First-principles data

a-As₂Se₃, reaction As-As + HF → As-F + H-As of one molecule with one As-As bond, at one 2.57 Å bond picked for a low transition state, with the attacked As bonded to 2 Se and 1 As, and the leaving As to 2 Se and 1 As at angles of 93° and 104° to the bond, with the molecule beside it, before it reacts by r2SCAN+rVV10 (remark: a learned potential made the glass) -> Bader charge on As at the site of attack 0.38 e, leaving As Bader charge 0.35 e, partial charge (Bader) on the molecule's F -0.81 e, atoms-in-molecules (AIM) net charge of the transferred hydrogen 0.72 e